Crystal	Case	Method	Shortest intermolecular Ga-C contact [Å]
solid Ga(C13H20N2O2)Cl (C13H20N2O2 has SMILES CC([O-])=CC(C)=NCCCN=C(C)C=C(C)[O-])	molecular solid, P-1, 2 f.u. per primitive cell	rev-vdW-DF2	4.24
solid Ga2(C7H8NO)2(Me)4 (C7H8NO has SMILES CC([O-])c1ccccn1)	molecular solid, P2/c, 2 f.u. per primitive cell	rev-vdW-DF2	4.23